First-principles data

When ordered Cd0.5Zn0.5P2 (#7) is calculated with HSEsol, the computed direct band gap is 2.10 eV and the ρ_calc is 3.92 g/cm³. When ruthenium gallium phosphide (Ru2GaP) (#4) is calculated with DFT (LDA), the ΔE_f is -0.5 eV per atom. We ran DFT-r2SCAN on samarium rhodium sulfide (SmRhS3) (#62) and found that its mean atomic volume is 19 Å^3/atom. We ran DFT-r2SCAN on intermetallic Ca2Al3 (#63) and found that its width of the photon-energy interval showing hyperbolic behaviour is 0.26 eV, its CIELAB chroma is 5, its lightness in CIE L*a*b* colour space is 81, its a* is 1, its CIELAB b* is 5 and its lowest of the three principal plasma energies is 2.78 eV.